Computed values

Si–N bond rupture upon H3PO4 attack on the silicon nitride model compound Si(NH2)2(OH)-NHSiH3 in aqueous media, 2 further explicit waters, etchant at 1 mol/L, associative path / ωB97M-V/SMD//B3LYP-D4 (remark: this method missed its lab check) / electronic energy change from the isolated reactants to intermediate 3 (adduct) -146.3 kJ/mol / ΔE_elec of TS4 (Si–N cleavage) vs. separated reactants -104.8 kJ/mol / relative electronic energy of the product complex (separated reactants set to zero) -112.3 kJ/mol